gaseous GeCl3(dmae), name: trichloro(2-dimethylaminoethoxy)germane; G0W0@ωB97X-D3(BJ)//ωB97X-D3(BJ) (remark: not checked against measurements); binding energy of occupied level 24 counted down from the HOMO, degenerate levels counted once 25.5 eV; binding energy of occupied level 25 counted down from the HOMO, degenerate levels counted once 29.8 eV; binding energy of occupied level 26 counted down from the HOMO, degenerate levels counted once 31.3 eV